[r²SCAN] triclinic C18H16Cl2N4Pd [P-1, No. 2], at 1.5 GPa (remark: doubtful): CBM effective mass = 8.79 m_0
[HSE06] trigonal W2TiSiC4 [P3m1, No. 156]: formation energy per atom = 0.2 eV per atom
[r²SCAN] orthorhombic Cd3In2Al [Cmmm, No. 65], -3.6% biaxial strain in the (001) plane: volume per atom = 23 A^3/atom
[r2SCAN+rVV10] monoclinic IrSnTe4 [P2/m, No. 10]: incompressibility = 52 GPa
[MS-B86bl] rhombohedral Au4B [R-3m, No. 166], -2.4% biaxial strain in the (0001) plane: calculated bandgap = 0.0 eV
[r2SCAN+D3(BJ)] monoclinic ordered Sn0.5Ge0.5S0.5Se1.5 [P2_1/m, No. 11], +4.5% biaxial strain in the (100) plane, other dimensions held: total energy per atom referenced to zero strain = 42.95 meV per atom, mean in-plane stress σ_∥ (positive = tensile) = 5.860 GPa
[TM] tetragonal Hf5Se4 [I4/m, No. 87]: volume per atom = 21 A^3/atom
[r²SCAN] rhombohedral ordered Ga3.5Al0.5NSb3 [R3m, No. 160]: volume per atom = 24 A^3/atom